DFT results

ordered Sn0.5Ge0.5C2 (#8) was studied in r2SCAN, where its enthalpy of formation equals 0.78 eV per atom.
V5Se2 (#139) was studied in rVV10, where its enthalpy of formation equals -0.33 eV per atom.
Within HSE06, BaZnC2O6 (#166) (remark: doubtful: it includes the strain energy of another functional's geometry) is found to have an enthalpy of formation of -1.92 eV per atom.
CoNi12Ag3 (#123) was studied in r2SCAN (remark: doubtful: it includes the strain energy of another functional's geometry), where its enthalpy of formation equals 0.20 eV per atom.
V4ZnC2As (P-6m2) was studied in r²SCAN-L, where its enthalpy of formation equals -0.49 eV per atom.
Within r2SCAN, InSbSTe2 (#44) (remark: doubtful: it includes the strain energy of another functional's geometry) is found to have an enthalpy of formation of -0.12 eV per atom.
Within r2SCAN, AlB3N2P2 (Pmm2) is found to have an enthalpy of formation of -0.40 eV per atom.
Within LDA, MgZn2S3 (#21) (remark: doubtful: it includes the strain energy of another functional's geometry) is found to have an enthalpy of formation of -1.09 eV per atom.